DFT results

* RuC2 (Pmmn): PBEsol average volume per atom 9 Å³ per atom
* Cu4Ni2InSn (Imma): PET-OMat-S (machine-learned potential) average volume per atom 14 Å³ per atom
* Sb6SeTe8 (C2/m): HSE06+D3 average volume per atom 32 Å³ per atom
* Co4NiCu2 (R3m): r2SCAN average volume per atom 11 Å³ per atom